## cleavage of Al(CH$_{3}$)$_{2}$Cl* into Al(CH$_{3}$)$_{2}$* + Cl* on a RuAl(100) slab terminated by Al and pre-covered by 2.5 acac per nm², 1.61 nm² cell, acac: acetylacetonate
r2SCAN+rVV10//rev-vdW-DF2 results
remark: the same calculation in rev-vdW-DF2 missed its lab check on clean surfaces' barriers; the saddle has no imaginary mode on a rigid slab; it binds differently on the clean surface; the clean surface's cell may differ in width
E$_{TS}$(covered) − E$_{TS}$(clean), both relative to the gas phase: 0.11 eV

## α-quartz SiO$_{2}$(10$\bar{1}$0) with a vicinal silanol density of 7.6 nm⁻², etch step (*O)2SiF2 + HF(g) + NH3(g) → (*O)SiF3 + *OH + NH3(g) (HF breaking the Si-O back bond, with NH3 as the proton's relay; once the site has reacted with 1 HF), 1.31 nm² surface cell
HSE06-D3(BJ)//r2SCAN+rVV10 with a ωB97M-V cluster correction results
remark: r2SCAN+rVV10 missed its lab check on barriers; a lower path may exist; a proton is already shared or passed in the adsorbed state
E$_{a}$ (from the adsorbed state): 1.10 eV

## fluorinated wurtzite ZnO(10-10), with 11.9 F per nm², N atom (bonded to 2 C and Si, and to Zn of the surface) of intact adsorbed SiMe2(NMe2)2, coverage 0.75 per nm²
r2SCAN ΔSCF on r2SCAN+rVV10 geometries results
remark: its lab check passed, but had no case like this; the surface is metastable, as it has a lower form; a bond of the surface opens
N 1s binding energy (referenced to the vacuum level of the adsorbate-free surface, calibrated to one measured line): 405.61 eV

## amorphous HfO$_{2}$ with 6.7 OH groups/nm², Hf atom (in C7H12HfNO; bonded to N, O and 5 C, and to 2 O of the surface) of the adsorbed product of the step O-Hf(C5H5)(NMe2)2* + H2O → O-Hf(C5H5)(NMe2)(OH)* + HNMe2 (earlier: HfCp(NMe2)3 binds at O-H and loses NMe2 as HNMe2), adsorbed at an areal density of 0.84/nm²
r2SCAN ΔSCF on r2SCAN+rVV10 geometries results
remark: not checked against measurements; one small patch, and a learned potential made the glass; the product may have lower forms; less sure for a transition metal in a compound
Hf 4f7/2 binding energy shift with respect to Hf coordinated by 3 N and 5 C in gas-phase CpHf(NMe2)3: -0.05 eV
initial-state part of the Hf 4f7/2 shift (relative to Hf bonded to 3 N and 5 C in gaseous HfCp(NMe2)3): 0.61 eV
final-state (screening) part of the Hf 4f7/2 shift (relative to Hf bonded to 3 N and 5 C in gaseous HfCp(NMe2)3): -0.66 eV

## amorphous In-Ga-Zn oxide (In:Ga:Zn = 4:1:1), In atom (bonded to 6 O at 2.10 to 2.37 Å), defect-free, quenched sample 6
r2SCAN results
remark: such values missed their lab check, which had only other elements; a learned potential made the glass
¹¹⁵In NQCC (C_Q): 211 MHz
EFG asymmetry parameter η: 0.32

## H transfer to the surface (SiH$_{4}$* → SiH$_{3}$* + H*) on the Si-terminated (112) slab of tetragonal MoSi$_{2}$ with a preadsorbed F layer of 16.9 atoms nm⁻², surface cell area 1.24 nm²
optB88-vdW//rev-vdW-DF2 results
remark: the same calculation in rev-vdW-DF2 missed its lab check on clean surfaces' barriers; the surface itself rearranges; the layer rearranges into a higher form than its reference, and a lower one may exist; the layer has a lower arrangement that the search missed; may include a further rebuilding of the surface
reverse E$_{a}$ relative to isolated adsorbed products: 1.12 eV

## Br-covered Si(111) at 2.6 Br atoms/nm², starting from the clean (2×2) reconstruction with adatoms and rest atoms, removal of one surface atom as SiBr2(g), 1.53 nm² surface cell
rev-vdW-DF2//r2SCAN+rVV10 results
remark: not checked against measurements; an upper bound
energy cost of removal at the easiest site found, with any ligands abstracted from the surface: 3.84 eV

## amorphous indium gallium oxide with an atomic In:Ga ratio of 1:5, Ga atom (bonded to 4 O; 2.74 Å from the defect) at interstitial H (charge -1; as a hydroxyl; nearest metals Ga at 2.4 Å, In at 2.6 Å, Ga at 2.7 Å, Ga at 2.9 Å and Ga at 2.9 Å)
r2SCAN results
remark: not checked against measurements; a learned potential made the glass; metals trap two of the electrons, and in HSE06 such forms are almost never as stable as charge +1; without the cell's charged background, about 0.2 eV higher per unit of positive charge; with the core hole its sign may differ
initial-state ΔBE(Ga 1s) vs. the Ga mean in the defect-free film: -0.10 eV
Ga 1s binding energy shift without final-state effects, relative to the same atom in the absence of the defect: 0.05 eV

## OH adsorbed on amorphous Ta2O5 with 4.7 OH per nm², adsorbed without dissociation, 0.79/nm²
RPBE-D3//r2SCAN+rVV10 results
remark: not checked against measurements; one small patch, and a learned potential made the glass; the surface is metastable, as it has a lower form; at best metastable, as a reacted form is lower in r2SCAN+rVV10
ΔE$_{ads}$ (negative means binding): -1.31 eV

## (CH3)2NNH2* → CH3N(CH2)NH2* + H* on Ru(0001) at a DMPD precoverage of 1.3 nm⁻², 1.59 nm² cell, dmpd: 2,4-dimethylpentadienyl
rev-vdW-DF2 results
C–H distance in the transition state, breaking bond: 1.45 Å
transition-state imaginary-mode wavenumber with immobile slab atoms, sign dropped: 970 1/cm
net charge on the adsorbate at the saddle point (Bader partitioning): -0.04 e
ZPE correction to E$_{a}$,fwd: -0.15 eV

## Sr-doped rock-salt CaO (4 Sr replacing Ca in 16 formula units), one quasi-random cell, stress-free, space group Fmm2, pseudocubic axes a ≤ b ≤ c, single domain at 0 K and fixed strain
r2SCAN+rVV10 with PBEsol's Born charges and ε∞ results
remark: not checked against measurements
ΔD/(ε$_{0}$ ΔE) along c between E = ±1 MV/cm: 16.6
induced dipole moment per unit volume along c in a 1 MV/cm field: 1.38 μC/cm2
volumetric capacitive energy density at 1 MV cm⁻¹ along c: 0.69 J/cm³

## B-for-Si substitution in the near-interface region of SiO$_{2}$ on polar-oriented 4H-SiC, in 4H-SiC, 1.5 Å from C-face SiO$_{2}$/4H-SiC(000$\bar{1}$) interface 2, site coordinated by 4 C
HSE06 results
remark: one site in one model; this method missed its lab check; includes rebonding
fixed-geometry 0 → -1 level above the valence-band edge of 4H-SiC: 2.57 eV
structural relaxation energy after vertical charging, q = 0 to q = -1: 1.60 eV
fixed-geometry -1 → 0 level above the valence-band edge of 4H-SiC: 0.24 eV
structural relaxation energy after vertical charging, q = -1 to q = 0: 0.73 eV
mass-weighted displacement ΔQ between charge states 0 and -1: 2.6 amu^½ Å

## InSb:Sn (F-43m, N_Sn = 9.0×10²⁰ cm⁻³, 6.25% of In sites), ordered doping with neutral centers, lattice parameters constrained to undoped r2SCAN+rVV10 values, excluding spin-orbit coupling
HSE06 on r2SCAN geometries results
remark: this method missed its lab check; the mass is rough, as the band is strongly mixed; the sampled k-points may miss some valleys
m*$_{opt}$ (electrons): 0.200 m0
unscreened plasma frequency: 2.49 eV

## the aqueous cleavage of the Si-O bond of SiF3-OSiH3 (a cluster model of SiO2) by H3PO4 with H3O⁺, 3 further explicit waters, etchant at 1 mol/L, its parts already together, associative path
ωB97M-V/SMD//B3LYP-D4 results
remark: this method missed its lab check; the change with temperature is unreliable; rough, as its top isn't a saddle
maximum Gibbs energy rise from the reactants or any minimum to a later transition state at 80 °C: 71.7 kJ mol⁻¹
log10 of the per-bond transition state theory rate in s⁻¹ at 80 °C with 1 M preformed etchant complex: 2.3
maximum Gibbs energy rise from the reactants or any minimum to a later transition state at 160 °C: 87.5 kJ mol⁻¹
log10 of the per-bond transition state theory rate in s⁻¹ at 160 °C with 1 M preformed etchant complex: 2.4

## cubic lanthana, aluminum interstitial
r2SCAN results
remark: this charge state isn't settled
QTAIM charge of the Al atom with the defect in the +3 charge state: 2.54 e
QTAIM charge of the Al atom with the defect in the +1 charge state: 1.44 e

## thermal ALD of CuAl2 on Al/Cu-terminated θ-CuAl2(101) from [CuI]3, then AlI3, then H2, doses: 10 Pa for 2 s then 100 Pa for 10 s then 100 Pa for 10 s, with 5 s purges
a mean-field microkinetic model on rev-vdW-DF2 (worse than guessing on published processes) results
remark: this model missed its lab check; growth may be false or begin too cold, as the functionals may put it too far downhill; growth from the precursor alone may be false; saturation is unsure, as dense layers rebuild the surface; by-products leave only because the model's crowding weakens their binding; unlimited, CVD-like growth from an endless supply of gas, off the film's composition
net Al GPC at 200 °C: 0.00 atoms/nm²
net Cu GPC at 200 °C: 1900 atoms/nm²
net Al GPC at 300 °C: 0.00 atoms/nm²
net Cu GPC at 300 °C: 44000 atoms/nm²
net Al GPC at 400 °C: 0.00 atoms/nm²
net Cu GPC at 400 °C: 150000 atoms/nm²

## amorphous indium zinc oxide with an atomic In:Zn ratio of 5:1, Zn atom (bonded to 4 O; 2.66 Å from the defect) at interstitial H (charge -1; as H on metal; nearest metals In at 1.9 Å, In at 2.0 Å, Zn at 2.7 Å, In at 3.2 Å and In at 3.4 Å)
HSE06 on r2SCAN geometries results
remark: such values missed their lab check; a learned potential made the glass; usually not the lowest form at this charge
zinc-67 quadrupolar coupling C_Q: -13.7 MHz

## rhombohedral perovskite LAO, complex formed by nitrogen substituting for oxygen and a missing oxygen atom, charge +3, C1 symmetry, atom: the defect's N, with 1 O, 2 Al and 4 La as neighbours
r2SCAN results
highest local vibrational mode (LVM) frequency with only this atom allowed to move: 645 1/cm
Einstein wavenumber along the intermediate principal axis (all other atoms fixed): 488 1/cm
lowest vibrational wavenumber from the single-atom partial Hessian (all other atoms frozen): 294 1/cm

## bare (111)-oriented palladium surface, ordered monolayer of the thiol C4H10S (R-SH → RS* + ½ H2, R = butyl)
rev-vdW-DF2 results
remark: this kind of calculation missed its lab check; r2SCAN+rVV10's magnetism here may be an artefact
most stable coverage by energy per molecule (among 3.81, 4.36 and 5.09): 3.81 molecules/nm²

## Mg-Ge co-doped wurtzite GaN with 4.17% Mg and 4.17% Ge on the cation sites, unstressed, one Ga$_{44}$Mg$_{2}$Ge$_{2}$N$_{48}$ SQS, uniform polarity inversion across the flat-layer hexagonal state
LDA results
remark: not checked against measurements
ferroelectric switching barrier: 463.2 meV per formula unit
end-point energy difference of the switching path (final minus initial) at fixed dopant arrangement: 0.5 meV per formula unit
P$_{s}$ along c (ΔP/2): 136.1 μC/cm2

## bare TiN (100) substrate, intact adsorbed Si(nPr)(OMe)3, adsorbed at an areal density of 0.56/nm²
r2SCAN on r2SCAN+rVV10 geometries results
adsorbate-modified work function: 2.42 eV

## hafnium silicate (HfSiO$_{4}$) (No. 141), complex formed by phosphorus substituting for silicon and phosphorus substituting for silicon, charge +1, spin 1/2, about C1 symmetry, nucleus: Hf with 8 O at 2.10 to 2.37 Å, 3.52 Å from the atom with the most spin
HSE06 results
remark: this charge is never the stable one
net unpaired spin inside the atomic Voronoi polyhedron: 0.009 electrons
atomic d spin population ρ$_{d}$ (PAW sphere): 0.009 electrons

## Ir(111) with no preadsorbed species, band of the bend of CH bonded to two C and Ir (mixed with the C-C stretch of CH bonded to two C and Ir; the 4th highest in wavenumber of 5 such; 4 modes per cell) at the reacting site before the step C5H5* + H* → CpH (earlier: CpH dissociates at a bond to H), cell area 1.0 nm²
r2SCAN+rVV10 results
remark: not checked against measurements
IR band intensity per simulation cell (electric field along the surface normal): 0.5 km/mol

## beta-gallium(III) oxide (No. 12), complex formed by a hydrogen interstitial and interstitial oxygen, total magnetic moment 1 μB for q = 0 and 0 μB for q = -1, metastable configuration at q = -1
HISS results
remark: one charge is never the lowest (negative U); this method missed its lab check
acceptor ionization energy (0/−1): 3.07 eV
(0/−1) defect level below the bottom of the conduction band: 2.32 eV

## the reaction SiClCH3* → SiCH3* + Cl* on Si-terminated HfSi(210) (axes b < c < a)
r2SCAN+rVV10//rev-vdW-DF2 results
remark: the same calculation in rev-vdW-DF2 missed its lab check; the saddle has no imaginary mode on a rigid slab; the top lies below the separated reactants or products
E$_{a}$ from the adsorbed reactant: 0.07 eV

## the reaction Al(CH3)3Cl* + ZrCl3* → Al(CH3)2Cl* + Zr(CH3)Cl3* on Al-terminated D023-ZrAl3(110)
rev-vdW-DF2 results
remark: this method missed its lab check; the path's real top is probably higher; only an estimate, as no saddle converged
energy barrier measured from the isolated adsorbed reactants: 0.13 eV

## cubic yttria, complex formed by nitrogen substituting for oxygen and silicon substituting for yttrium, charge state -1, total spin 1/2, Y site with CN = 6 (avg. Y–O 2.28 Å), point group ≈ C1
HSE06 results
remark: this charge is never the stable one
integrated spin density summed over all N sites: 0.00 electrons
integrated spin density summed over all O sites: 0.38 electrons
integrated spin density summed over all Si sites: 0.01 electrons
integrated spin density summed over all Y sites: 0.62 electrons

## aqueous [WO$_{2}$Cl$_{2}$(OH)$_{2}$]²⁻/[WOCl$_{2}$(OH)$_{3}$]²⁻ couple with H⁺ uptake
ωB97M-V/SMD//B3LYP-D4 with no outer waters results
remark: this method missed its lab check; the method's mean absolute error on like measurements is 0.49 V
standard-state reduction potential referenced to SHE: -0.44 V

## amorphous indium zinc oxide with an atomic In:Zn ratio of 2:1, O atom (neighbours Zn at 2.07 Å (which has 4 O), In at 2.14 Å (6 O), In at 2.18 Å (5 O), In at 2.25 Å (5 O)), defect-free quenched configuration #3, spectral broadening 1 eV, measured ZnO peak used as the energy calibration standard
r2SCAN with half a core hole results
remark: not checked against measurements; a learned potential made the glass
O K-edge XANES peak height (absolute cross section, peak 1 of 3): 1.38 Mb
σ$_{abs}$ at O K-edge peak 2 of 3: 0.70 Mb
O K-edge absorption cross section at the 3rd of 3 peaks: 0.57 Mb

## HNMe2 adsorbed on bare ZrN(100), coverage 0.73 per nm², intact
r2SCAN+rVV10 results
sum of the net atomic Bader charges over the adsorbate: -0.05 e
change in surface work function due to the adsorbate: -0.31 eV

## Mo solute at the fcc Cu Σ3 (112)[1$\bar{1}$0] STGB, Cu-site substitution, solute areal density 3.19 nm⁻²
LDA + Landauer transport results
remark: the same calculation in r2SCAN missed its lab check on pure metals' clean boundaries; what a magnetic solute adds depends strongly on the functional; the functionals differ on the solute's moment; may not be converged; its magnetic state is unsure
specific resistance of the spin-up channel: 2.20 fΩ m²
specific resistance of the spin-down channel: 2.20 fΩ m²

## vapor-phase conversion of RuH(O)F$_{3}$ and BH$_{3}$ into RuH$_{2}$(O)F$_{2}$ and BH$_{2}$F by exchange of ligands
PBE0-D3(BJ)//ωB97X-D3(BJ) results
remark: not checked against measurements; a species has a lower, rearranged form
enthalpic barrier at 298 K from infinitely separated reactants along the singlet reaction path: -12.6 kJ mol⁻¹